First-principles data

r2SCAN with semicore states predicts that an O atom (bonded to 1 In, 1 Ga and 1 Zn at 1.82 to 2.10 Å) in amorphous indium gallium zinc oxide with an atomic ratio of In:Ga:Zn = 4:1:1 (defect-free, quenched sample 7) (remark: such values missed their lab check; a learned potential made the glass) has a ¹⁷O NMR quadrupolar coupling parameter C_Q of 5.55 MHz. LAK on r2SCAN geometries gives an O atom (bonded to 2 Ga and 1 Zn at 1.82 to 2.12 Å) in Ga-Zn-O in the amorphous phase (Ga:Zn at. ratio 2:1) (defect-free, quenched sample 5) (remark: such values missed their lab check; a learned potential made the glass; the sign means little, as η is near 1) a ¹⁷O NMR quadrupolar coupling parameter C_Q of 4.38 MHz. LAK on r2SCAN geometries predicts that an O atom (bonded to 1 In and 3 Ga; 2.74 Å from the defect) at an O vacancy holding one H (charge -1; as H on metal; the missing O was bonded to 3 In and 1 Ga; nearest metals In at 1.9 Å, In at 2.0 Å, Ga at 2.1 Å, In at 2.7 Å and Ga at 3.7 Å) in amorphous In-Ga oxide (In:Ga = 3:1) (remark: such values missed their lab check; a learned potential made the glass; it may ionize in a larger cell; metals trap two of the electrons, and in HSE06 such forms are almost never as stable as charge +1) has a ¹⁷O NMR quadrupolar coupling parameter C_Q of 2.12 MHz. LAK on r2SCAN geometries gives an O atom (bonded to 4 Zn; 3.32 Å from the defect) at an O vacancy with one H 2.8 Å away (charge -1; as H on metal; the missing O was bonded to 3 Ga; the metals nearest to the vacant site are Ga at 1.5 Å, Ga at 1.6 Å, Ga at 2.5 Å, Zn at 3.3 Å and Zn at 3.7 Å) in Ga-Zn-O in the amorphous phase (Ga:Zn at. ratio 1:2) (remark: such values missed their lab check; a learned potential made the glass; metals trap two of the electrons, and in HSE06 such forms are almost never as stable as charge +1) a ¹⁷O NMR quadrupolar coupling parameter C_Q of -1.47 MHz. LAK on r2SCAN geometries gives an O atom (bonded to 1 Ga and 2 Zn; 2.65 Å from the defect) at an O vacancy holding two H (charge 0; as two H on metals; the missing O was bonded to 2 In and 2 Zn; nearest metals In at 2.0 Å, Zn at 2.1 Å, Zn at 2.2 Å, In at 2.9 Å and Ga at 3.1 Å) in amorphous indium gallium zinc oxide with an atomic ratio of In:Ga:Zn = 1:1:4 (remark: such values missed their lab check; a learned potential made the glass) a ¹⁷O NMR quadrupolar coupling parameter C_Q of 4.42 MHz. HSE06 on r2SCAN geometries predicts that an O atom (bonded to 4 In; 3.78 Å from the defect) at interstitial H (charge -1; as a hydroxyl; nearest metals Zn at 2.4 Å, In at 2.6 Å, In at 2.6 Å, In at 2.7 Å and In at 2.9 Å) in In-Zn-O in the amorphous phase (In:Zn at. ratio 5:1) (remark: such values missed their lab check; a learned potential made the glass; metals trap two of the electrons, and in HSE06 such forms are almost never as stable as charge +1; includes a lasting rearrangement of the glass) has a ¹⁷O NMR quadrupolar coupling parameter C_Q of 2.35 MHz. LAK on r2SCAN geometries gives an O atom (bonded to 1 In and 2 Ga at 1.80 to 2.23 Å) in amorphous In-Ga oxide (In:Ga = 1:5) (defect-free, quenched sample 4) (remark: such values missed their lab check; a learned potential made the glass) a ¹⁷O NMR quadrupolar coupling parameter C_Q of 4.72 MHz. HSE06 on r2SCAN geometries gives an O atom (bonded to 1 In and 3 Zn; 2.95 Å from the defect) at an O vacancy (charge +2; the missing O was bonded to 4 Zn; nearest metals Zn at 2.1 Å, Zn at 2.6 Å, Zn at 2.8 Å, Zn at 2.9 Å and Ga at 3.5 Å) in amorphous In-Ga-Zn oxide (In:Ga:Zn = 1:3:6) (remark: such values missed their lab check; a learned potential made the glass) a ¹⁷O NMR quadrupolar coupling parameter C_Q of -2.23 MHz. r2SCAN with semicore states predicts that an O atom (bonded to 2 In and 1 Ga at 1.85 to 2.18 Å) in amorphous In-Ga oxide (In:Ga = 1:2) (defect-free, quenched sample 7) (remark: such values missed their lab check; a learned potential made the glass) has a ¹⁷O NMR quadrupolar coupling parameter C_Q of -2.77 MHz. HSE06 on r2SCAN geometries gives an O atom (neighbours Ga at 1.87 Å (which has 4 O), Zn at 2.00 Å (4 O), Zn at 2.01 Å (4 O), In at 2.23 Å (3 O); 3.14 Å from the defect) at an O vacancy holding one H (charge -1; as H on metal; the missing O was bonded to 2 In and 2 Zn; nearest metals Zn at 1.8 Å, Zn at 1.9 Å, In at 2.4 Å, In at 3.1 Å and Zn at 3.5 Å) in amorphous indium gallium zinc oxide with an atomic ratio of In:Ga:Zn = 2:1:3 (remark: such values missed their lab check; a learned potential made the glass; the structure isn't a minimum in HSE06; it may ionize in a larger cell; metals trap two of the electrons, and in HSE06 such forms are almost never as stable as charge +1) a ¹⁷O NMR quadrupolar coupling parameter C_Q of -2.39 MHz and a ηQ of 0.59. LAK on r2SCAN geometries predicts that an O atom (bonded to 2 In and 2 Ga at 1.87 to 2.40 Å) in amorphous indium gallium zinc oxide with an atomic ratio of In:Ga:Zn = 2:3:1 (defect-free, quenched sample 3) (remark: such values missed their lab check; a learned potential made the glass; the sign means little, as η is near 1) has a ¹⁷O NMR quadrupolar coupling parameter C_Q of 2.31 MHz. LAK on r2SCAN geometries predicts that an O atom (bonded to 3 In and 1 Ga at 2.04 to 2.34 Å) in In-Ga-O in the amorphous phase (In:Ga at. ratio 2:1) (defect-free, quenched sample 5) (remark: such values missed their lab check; a learned potential made the glass) has a ¹⁷O NMR quadrupolar coupling parameter C_Q of 2.59 MHz. LAK on r2SCAN geometries gives an O atom (bonded to 3 In and 1 Ga; to 3 In without the defect; 3.73 Å from the defect) at interstitial H (charge +1; as a hydroxyl; nearest metals Ga at 2.4 Å, Ga at 2.4 Å, In at 2.8 Å, In at 2.9 Å and Ga at 3.0 Å) in In-Ga-O in the amorphous phase (In:Ga at. ratio 1:1) (remark: such values missed their lab check; a learned potential made the glass; includes a lasting rearrangement of the glass; the sign means little, as η is near 1) a ¹⁷O NMR quadrupolar coupling parameter C_Q of 2.11 MHz. LAK on r2SCAN geometries predicts that an O atom (bonded to 2 Ga and 1 Zn; 3.35 Å from the defect) at interstitial H (charge -1; as H on metal; nearest metals Zn at 1.7 Å, Zn at 1.7 Å, Zn at 2.8 Å, Zn at 3.1 Å and Ga at 3.2 Å) in amorphous Ga-Zn oxide (Ga:Zn = 1:1) (remark: such values missed their lab check; a learned potential made the glass; usually not the lowest form at this charge) has a ¹⁷O NMR quadrupolar coupling parameter C_Q of 4.68 MHz. r2SCAN with semicore states predicts that an O atom (bonded to 1 In, 1 Ga and 1 Zn at 1.83 to 2.05 Å) in amorphous In-Ga-Zn oxide (In:Ga:Zn = 1:4:1) (defect-free, quenched sample 5) (remark: such values missed their lab check; a learned potential made the glass) has a ¹⁷O NMR quadrupolar coupling parameter C_Q of 3.91 MHz. LAK on r2SCAN geometries predicts that an O atom (bonded to 1 In and 3 Zn; 3.14 Å from the defect) at an O vacancy (charge +2; the missing O was bonded to 2 In and 2 Zn; nearest metals Zn at 2.4 Å, In at 2.5 Å, Zn at 2.7 Å, In at 2.8 Å and Zn at 2.9 Å) in In-Zn-O in the amorphous phase (In:Zn at. ratio 1:1) (remark: such values missed their lab check; a learned potential made the glass) has a ¹⁷O NMR quadrupolar coupling parameter C_Q of -2.47 MHz.